DFT results

Hf2In3C4 [P63/mmc] was studied in DFT-r2SCAN, where its magnetic moment per atom equals 0.0 μB per atom.
Within DFT (LDA), Ta2W5 [R-3m, rhombohedral] is found to have a formation energy per atom of -0.1 eV/atom.
Within DFT-r2SCAN, the neutral V_Ti defect in Ti2TaGe2 [P4/mbm, tetragonal] is found to have a vacancy-induced Δμ_tot of 0.00 μB.
Within RPBE, Ni9O10(10-3) surface [P-1, triclinic] is found to have a DFT (RPBE) adsorption energy for H* of -0.64 eV, a *CH3 adsorption energy ΔE from RPBE of 1.12 eV and a ΔE(*H) − ΔE(*CH3) (GGA-RPBE) of -1.76 eV.